Simulation summary

Task: estimate the r2SCAN+rVV10 result for the (011) face of Ba₂PdS₃ [Immm] (terminated by half a plane of S, with Pd beneath and, on the other side, terminated by half a plane of S, with Ba beneath).
Answer: average surface energy of the two slab faces 0.80 J m⁻² and average tensile surface stress (τ11 + τ22)/2 -0.8 N/m

Q: What does DFT-r2SCAN give for the (100) face of Y₂MoCrSi₂C [Cm] (Y-terminated, with C beneath and, on the other side, Si-terminated, with Mo beneath)?
A: The average surface energy of the two slab faces is 2.20 J m⁻² and the average tensile surface stress (τ11 + τ22)/2 is 1.2 N/m.

Q: What does r2SCAN+rVV10 give for the (100) face of La₂RhBi₄ [P4̄m2] (LaRhBi₂-terminated, with LaBi₂ beneath and, on the other side, LaBi₂-terminated, with LaRhBi₂ beneath)?
A: The average surface energy of the two slab faces is 0.94 J m⁻² and the average tensile surface stress (τ11 + τ22)/2 is 0.9 N/m.

Task: estimate the DFT-r2SCAN result for the (001) surface of Sr2YNbO6 [P21/c] (ending in O over 2 Sr and, on the other side, ending in 2 O over YNb).
Answer: average surface energy of the two slab faces 1.14 J m⁻², occupied surface-state level above the bulk VBM 0.76 eV and average tensile surface stress (τ11 + τ22)/2 0.9 N/m